Simulation summary

r2SCAN meta-GGA gives Ca4Zn3Cu3Al2 (space group Pm) a mean bond length at the Zn site for 12-fold coordination of 2.957 Å and a mean bond length at the Cu site for 12-fold coordination of 2.949 Å.

r2SCAN meta-GGA predicts that orthorhombic Zn$_5$IrPd$_{10}$ (space group Immm, No. 71) has a mean bond length at the Zn site for 12-fold coordination of 2.743 Å.

r2SCAN meta-GGA predicts that W2Au10ZnPd3 (space group Amm2) has a mean bond length at the Zn site for 12-fold coordination of 2.858 Å.